Simulation summary

## gas-phase reaction Al(C2H5)I2 → AlHI2 + C2H4
rev-vdW-DF2//PBE0-D3(BJ) results
remark: the same calculation in ωB97M-V missed its lab check on main-group barriers
ΔH‡ at 298 K for one step: 129.6 kJ mol⁻¹

## polar orthorhombic (Pca21) HfO2 with Ba on 3.12% of the cation sites and compensating vacancies on 1.56% of the O sites, (001) film at +2% biaxial strain, one quasi-random Hf31BaO63 cell, uniform polarization reversal with the polar and spacer layers swapping roles
r2SCAN+rVV10 results
remark: this method missed its lab check; real films switch at far lower fields
E$_c$,int from the path's maximum slope, forward direction: 16.9 MV/cm
E$_c$,int from the path's maximum slope, backward direction: 14.2 MV/cm

## one manganese atom on an unsupported 1T-ZrS$_2$ monolayer with two sulfur vacancies, one on each side, at the closest possible distance, adsorbed state, relaxed
r2SCAN+rVV10 results
remark: this method missed its lab check
distance of the atom from the monolayer mid-plane: 1.68 angstrom

## the gas-phase reaction HfCp2Cl2 + cyclo[NHSiH2NHSiH2] → Hf(NHSiH2NHSiH2Cl)Cp2Cl, second reactant: a molecular model of a silazane ring of two Si; surface modeled: silicon nitride
PW6B95-D3(BJ)//ωB97X-D3(BJ) results
remark: not checked against measurements; a structure keeps a stray imaginary mode
enthalpy of activation at 298 K (singlet pathway, from separated reactants): 3.0 kJ mol⁻¹

## adsorbed SiH$_3$Br on Si-terminated Mo$_3$Si(110)
RPBE//rev-vdW-DF2 results
remark: the same calculation in rev-vdW-DF2 missed its lab check on binding energies; some starts fell apart, so it may be short-lived
ΔG$_{ads}$ (harmonic approximation, 200 °C, 10 Pa): 0.34 eV
ΔG$_{ads}$ (harmonic approximation, 300 °C, 10 Pa): 0.60 eV
ΔG$_{ads}$ (harmonic approximation, 400 °C, 10 Pa): 0.85 eV

## gaseous FeBr2(CO)4⁺, doublet, cation of: dibromotetracarbonyliron
r2SCAN-D4//ωB97X-D3(BJ) results
ΔE$_{elec}$ (quartet − doublet): 0.98 eV

## amorphous Si$_3$N$_4$, surface groups: 4.3 NH$_2$/nm² + 4.3 NH/nm², reaction N-H* + Ru(EtCp)(NC4H4) → N-Ru(EtCp)* + pyrrole (Ru(EtCp)(NC4H4) = (ethylcyclopentadienyl)(pyrrolyl)ruthenium) at a full inhibitor layer of acetylacetone (enol) (bound by Hacac + NH2* → C5H7O2* + NH3; 3.4 per nm²), less one molecule per cell,, 1.16 nm² surface unit cell, gas-phase pressure of 10 Pa
transition-state theory on rev-vdW-DF2//r2SCAN+rVV10 results
remark: not checked against measurements; its edge-sharing tetrahedra may be unusually reactive; one patch of a glass that a learned potential made; the slab has a lower form; with estimated vibrations
lg(r$_{net}$ / s⁻¹) per site, competing pathways excluded, T = 150 °C: -22.1
lg(r$_{net}$ / s⁻¹) per site, competing pathways excluded, T = 250 °C: -18.2
lg(r$_{net}$ / s⁻¹) per site, competing pathways excluded, T = 350 °C: -15.6

## HfF4(100), reaction Hf(CH3COO)2* + F* + CH3COOH(g) → Hf(CH3COO)3* + HF(g) at a top Hf atom (originally bonded to 6 F), 1.52 nm² cell
rev-vdW-DF2//r2SCAN+rVV10 results
remark: not checked against measurements
ligand uptake energy (negative = exothermic): -0.28 eV

## CH$_3$CH$_2$CHC adsorbate on Rh(211)
optB88-vdW//rev-vdW-DF2 results
remark: the same calculation in rev-vdW-DF2 missed its lab check
formation energy relative to CH$_4$(g) and H$_2$(g): 2.50 eV

## amorphous phase of In-Ga-Zn-O with 1:1:4 cation stoichiometry, O atom (bonded to 1 Ga and 2 Zn; 2.94 Å from the defect) at an O vacancy (charge 0; the missing O was bonded to 2 Ga and 1 Zn; nearest metals Ga at 1.4 Å, Ga at 1.6 Å, Zn at 1.7 Å, Ga at 3.1 Å and Ga at 3.5 Å)
LAK on r2SCAN geometries results
remark: such values missed their lab check; a learned potential made the glass; the sign means little, as η is near 1
C_Q(¹⁷O): -3.57 MHz

## wurtzite AlN:O with 6.25% anion-site substitution and 2.08% of cation sites vacant for charge compensation, Al$_{47}$N$_{45}$O$_3$ cell at zero stress, most favorable ferroelectric switching path found without constraints in 48 formula units
r²SCAN results
remark: not checked against measurements
barrier height for polarization switching: 80.0 meV per formula unit

## O_i in a-In-Ga-Zn-O (In:Ga:Zn = 1:1:2), at a site where it rests at charge 0 as a peroxide ion, with O bonded to Zn at 1.98 Å, In at 2.30 Å, In at 2.33 Å, and O bonded to Zn at 2.05 Å, Zn at 2.30 Å, Fermi level at the conduction band minimum, against ½O2
HSE results
remark: a learned potential made the glass; not checked against measurements, and a related check on crystals missed; a single hole may be bound too weakly; one site in one model
energy required to form the defect in charge state -1: -0.12 eV